Simulation summary

Task: estimate the RPBE on r2SCAN geometries result for W migration by the vacancy mechanism in CuAl2 (space group I4/mcm) (on Al's site, paired with a vacancy of Al) (remark: not checked against measurements; activation energies built on it missed their lab check).
Answer: migration barrier (within the (110) plane) 1.12 eV, upper bound on the migration barrier (in all three dimensions) 2.63 eV and top of the highest hop in which the guest moves (above the lowest guest-vacancy pair) 1.12 eV

Task: estimate the RPBE result for diffusion of the Al_{Mo}-V_{Mo} complex in bcc molybdenum (path: the lowest for long-range travel).
Answer: migration barrier 1.37 eV

Q: What does DFT-r2SCAN give for W migration by the interstitial mechanism in IrO2 (space group P42/mnm) (remark: not checked against measurements)?
A: The migration barrier (along [001]) is 0.67 eV, the migration barrier (in all three dimensions) is 1.23 eV, the solution energy at the highest saddle (against bulk W) is 3.12 eV, the energy of the true interstitial above the lowest form, where it takes a host atom's site is 0.14 eV and the migration barrier as a true interstitial, never resting on a host atom's site is 0.53 eV.

Task: estimate the DFT-PBEsol result for the Ti vacancy on Al-terminated D022 Al3Ti(110) (ideal cut, lowest-energy termination) (remark: the same calculation in r2SCAN missed its lab check on pure metals' adatoms; its lowest form is Al vacancy plus Al on Ti's site; a lower path may exist).
Answer: migration barrier (along [-110]) 3.61 eV, activation energy of diffusion, formation plus migration (along [-110], stoichiometric crystal at 300 °C) 5.20 eV, migration barrier counted from the lowest metastable state on its path (along [-110]) 3.52 eV, migration barrier (across [-110]) 3.61 eV, activation energy of diffusion, formation plus migration (across [-110], stoichiometric crystal at 300 °C) 5.20 eV and migration barrier counted from the lowest metastable state on its path (across [-110]) 3.52 eV

Q: What does RPBE on r2SCAN geometries give for vacancy-mediated migration of iridium in scandium trialuminide (Al3Sc) (space group #221) (on Al's site, paired with a vacancy of Al) (remark: not checked against measurements; activation energies built on it missed their lab check)?
A: The migration barrier (in all three dimensions) is 1.69 eV and the top of the highest hop in which the guest moves (above the lowest guest-vacancy pair) is 1.69 eV.

Task: estimate the RPBE result for B migration by the interstitial mechanism in hcp Ru (space group P63/mmc) (path: the lowest for long-range travel along one line).
Answer: migration barrier 1.68 eV

Task: estimate the RPBE on r2SCAN geometries result for Co migration by the interstitial mechanism in Mo2C (space group Pbcn) (axes a < c < b) (remark: not checked against measurements; a lower path may be missing).
Answer: migration barrier (within the (010) plane) 1.03 eV, migration barrier (in all three dimensions) 1.22 eV and solution energy at the highest saddle (against bulk Co) 4.41 eV

Task: estimate the RPBE result for V_Si on the Pd/Si-terminated (10-10) surface of Fe2P-type Pd2Si (ideal cut, lowest-energy termination) (remark: the same calculation in r2SCAN missed its lab check on pure metals' adatoms; the crystal distorts easily, so it may depend on the cell).
Answer: migration barrier (along [001]) 1.31 eV and activation energy of diffusion, formation plus migration (along [001], stoichiometric crystal at 300 °C) 1.73 eV

Task: estimate the DFT-HSE06 result for diffusion of the N_{O}-V_{O} complex in bixbyite scandia (path: the lowest for long-range travel, charge +1) (remark: not checked against measurements).
Answer: migration barrier 1.51 eV

Task: estimate the optB86b-vdW on r2SCAN geometries result for migration of the silver interstitial in titanium disilicide (TiSi2) (space group #70) (axes a < b < c) (remark: not checked against measurements).
Answer: migration barrier (along [110]) 0.50 eV, migration barrier (in all three dimensions) 0.64 eV and solution energy at the highest saddle (against bulk Ag) 4.59 eV

Q: What does optB86b-vdW on r2SCAN geometries give for Li migration by the interstitial mechanism in CoSi2 (space group Fm-3m) (remark: not checked against measurements)?
A: The migration barrier (in all three dimensions) is 2.53 eV and the solution energy at the highest saddle (against bulk Li) is 2.35 eV.

Task: estimate the RPBE on r2SCAN geometries result for vacancy-mediated migration of titanium in tantalum disilicide (TaSi2) (space group #180) (on Ta's site, paired with a vacancy of Ta) (remark: not checked against measurements; an upper bound; activation energies built on it missed their lab check).
Answer: migration barrier (along [001]) 5.29 eV, upper bound on the migration barrier (in all three dimensions) 5.33 eV and top of the highest hop in which the guest moves (above the lowest guest-vacancy pair) 4.29 eV

Q: What does DFT-r2SCAN give for Mn migration by the vacancy mechanism in fcc Ir (space group Fm-3m) (path: the lowest for long-range travel, on Ir's site, paired with a vacancy of Ir)?
A: The migration barrier is 2.54 eV.

Task: estimate the RPBE on r2SCAN geometries result for vacancy-mediated migration of lithium in ditantalum nitride (Ta2N) (space group #162) (on Ta's site, paired with a vacancy of Ta) (remark: not checked against measurements; activation energies built on it missed their lab check).
Answer: migration barrier (within the (001) plane) 3.43 eV, upper bound on the migration barrier (in all three dimensions) 3.85 eV and top of the highest hop in which the guest moves (above the lowest guest-vacancy pair) 1.31 eV

Task: estimate the DFT-r2SCAN result for diffusion of the Si vacancy along the Σ3 (111)[1-10] symmetric tilt grain boundary in fluorite NiSi2 (remark: not checked against measurements).
Answer: migration barrier (along [1-10]) 1.22 eV, migration barrier (along [11-2]) 1.22 eV, migration barrier in the easiest direction minus the bulk's -0.16 eV and migration barrier in the easiest direction minus the bulk's, plus the segregation energy 0.90 eV

Q: What does optB86b-vdW on r2SCAN geometries give for vacancy-mediated migration of lithium in ruthenium aluminide (RuAl) (space group #221) (on Ru's site, paired with a vacancy of Ru) (remark: not checked against measurements; an upper bound; activation energies built on it missed their lab check)?
A: The migration barrier (in all three dimensions) is 2.24 eV and the top of the highest hop in which the guest moves (above the lowest guest-vacancy pair) is 1.14 eV.

Task: estimate the DFT-r2SCAN result for migration of the hydrogen interstitial in alpha-aluminum oxide (path: the lowest for long-range travel, charge +1) (remark: not checked against measurements).
Answer: migration barrier 0.88 eV, migration volume (positive if pressure raises the barrier) 0.5 Å³, slope of the migration barrier with tensile biaxial strain in the (001) plane 9 meV/%, slope of the migration barrier with tensile strain under uniaxial stress along [100] (minimum over orientations) -18 meV/% and slope of the migration barrier with tensile strain under uniaxial stress along [100] (maximum over orientations) 45 meV/%

Task: estimate the DFT-r2SCAN result for V_{Os} migration in osmium (Os) (space group #194) (self-diffusion) (remark: not checked against measurements).
Answer: migration barrier (within the (001) plane) 3.22 eV and upper bound on the migration barrier (in all three dimensions) 3.37 eV

Q: What does DFT-r2SCAN give for Ti migration by the vacancy mechanism in θ-TaN (space group P-6m2) (path: the lowest for long-range travel within one plane, on Ta's site, paired with a vacancy of Ta) (remark: not checked against measurements)?
A: The migration barrier is 3.59 eV, the migration volume (positive if pressure raises the barrier) is 2.9 Å³, the slope of the migration barrier with tensile biaxial strain in the (001) plane is -164 meV/%, the slope of the migration barrier with tensile strain under uniaxial stress along [100] (minimum over orientations) is -113 meV/% and the slope of the migration barrier with tensile strain under uniaxial stress along [100] (maximum over orientations) is 51 meV/%.

Q: What does DFT-r2SCAN give for diffusion of the Si self-interstitial along the coincidence interface of C54 TiSi2(001) with Ru(0001) (matched at 1:3 surface cells, rotated by 29.9°, Ru strained by 2% and 1.4%, with a the shortest axis and c the longest) (remark: this method missed its lab check; an idealized interface)?
A: The migration barrier (along [110]) is 0.12 eV, the migration barrier (in the plane, perpendicular to [110]) is 0.12 eV, the migration barrier in the easiest direction minus the bulk's is 0.05 eV and the migration barrier in the easiest direction minus the bulk's, plus the segregation energy is -0.32 eV.

Q: What does DFT-PBEsol give for Pd migration by the interstitial mechanism in monoclinic HfO2 (space group P21/c) (path: the lowest for long-range travel within one plane, charge 0) (remark: not checked against measurements)?
A: The migration barrier is 2.56 eV, the migration volume (positive if pressure raises the barrier) is 10.2 Å³, the slope of the migration barrier with tensile biaxial strain in the (001) plane is -137 meV/% and the slope of the migration barrier with tensile strain under uniaxial stress along [100] is -18 meV/%.

Q: What does RPBE on r2SCAN geometries give for migration of the platinum interstitial in dititanium nitride (Ti2N) (space group #136) (remark: not checked against measurements)?
A: The migration barrier (along [001]) is 0.56 eV, the migration barrier (in all three dimensions) is 1.88 eV and the solution energy at the highest saddle (against bulk Pt) is 4.08 eV.

Task: estimate the optB86b-vdW on r2SCAN geometries result for vacancy-mediated migration of tungsten in copper (Cu) (space group #225) (on Cu's site, paired with a vacancy of Cu) (remark: not checked against measurements).
Answer: migration barrier (in all three dimensions) 1.08 eV, top of the highest hop in which the guest moves (above the lowest guest-vacancy pair) 1.08 eV and solute-vacancy binding energy (positive if they attract) 0.04 eV

Q: What does RPBE give for the aluminum vacancy in platinum dialuminide (PtAl2) (space group #225) (remark: the same calculation in r2SCAN missed its lab check on diffusion in compounds)?
A: The migration barrier is 0.91 eV and the activation energy of diffusion, formation plus migration (stoichiometric crystal at 300 °C) is 2.70 eV.

Task: estimate the DFT-r2SCAN result for migration of the gold interstitial in cubic diamond (carbon) (path: the lowest for long-range travel, charge -1).
Answer: migration barrier 7.60 eV

Task: estimate the DFT-PBEsol result for diffusion of the Al_{Ga}-V_{Ga} complex in zinc-blende gallium arsenide (space group #216) (path: the lowest for long-range travel, charge -3).
Answer: migration barrier 1.77 eV

Task: estimate the optB86b-vdW on r2SCAN geometries result for W migration by the interstitial mechanism in TaC (space group Fm-3m) (remark: not checked against measurements).
Answer: migration barrier (in all three dimensions) 0.54 eV and solution energy at the highest saddle (against bulk W) 11.98 eV

Task: estimate the DFT-PBEsol result for diffusion of the Co vacancy along the coincidence interface of Si-terminated CoSi2(111) with Ti(0001) (matched at 7:12 surface cells, rotated by 10.9°, Ti strained by -2.2% and -2.2%) (remark: the same calculation in r2SCAN missed its lab check; an idealized interface; may depend on the cell's width; metastable, as the host can rebuild around the defect; not relaxed in its magnetic state; the interface was relaxed in a higher electronic state).
Answer: migration barrier (along [-101]) 2.59 eV, migration barrier (along [1-21]) 2.59 eV, migration barrier in the easiest direction minus the bulk's 0.03 eV and migration barrier in the easiest direction minus the bulk's, plus the segregation energy -0.28 eV

Q: What does DFT-r2SCAN give for the Li vacancy on Li-terminated L12 Al3Li(100) (top atoms shifted to the lowest form found in the cut's own cell) (remark: this method missed its lab check on pure metals' adatoms; its lowest form is Al vacancy plus Al on Li's site; this form of the face wouldn't be stable in equilibrium)?
A: The migration barrier is 0.61 eV, the activation energy of diffusion, formation plus migration (stoichiometric crystal at 300 °C) is 0.89 eV and the saddle-point energy relative to the unreconstructed defect is 0.16 eV.

Task: estimate the DFT-r2SCAN result for diffusion of the Ga_{Mg}-V_{Mg} complex in magnesium oxide (MgO) (space group #225) (path: the lowest for long-range travel, charge -1) (remark: not checked against measurements).
Answer: migration barrier 2.08 eV

Task: estimate the DFT-PBEsol result for diffusion of the Ni self-interstitial along the metastable form of the coincidence interface of NiAl(110) with N-terminated wurtzite AlN(000-1) (matched at 8:11 surface cells, rotated by 12.4°, AlN strained by 3.7% and -2.7%) (remark: the same calculation in r2SCAN missed its lab check; an idealized interface; the defect's lowest form includes an antisite, and might come apart; a path might leave an antisite behind; may depend on the cell's width; the clean interface may be only metastable).
Answer: migration barrier (along [001]) 2.42 eV, migration barrier in the easiest direction minus the bulk's 0.82 eV and migration barrier in the easiest direction minus the bulk's, plus the segregation energy -2.98 eV

Q: What does DFT-r2SCAN give for La on Si's site paired with one Si vacancy in LaSi2 (space group I41/amd) (remark: this method missed its lab check on diffusion in compounds; uses lower magnetic states in which it wasn't relaxed)?
A: The migration barrier (in the basal plane) is 2.71 eV, the activation energy of diffusion, formation plus migration (in the basal plane, stoichiometric crystal at 300 °C) is 7.19 eV, the migration barrier counted from the lowest metastable state on its path (in the basal plane) is 1.87 eV, the migration barrier (along c) is 2.71 eV, the activation energy of diffusion, formation plus migration (along c, stoichiometric crystal at 300 °C) is 7.19 eV and the migration barrier counted from the lowest metastable state on its path (along c) is 1.87 eV.